Calculated properties

Calculations on Sb substituting for S (Sb_S) (next to 6 Mg) in MgPbSSe [P6̄m2] (1 of 8 replaced) with DFT (r2SCAN) yield a substitution energy of 3.16 eV.

Calculations on Mo substituting for Ta (Mo_Ta) in Ta₂Ni₃Zn [P6₃/mmc] (1 of 12 replaced) with MACE-MPA-0 (machine-learned potential) yield a substitution energy of 0.04 eV.